Simulation summary

MS2 run on ZnCoBr4, freestanding sheet finished: VBM depth below vacuum = 6.6 eV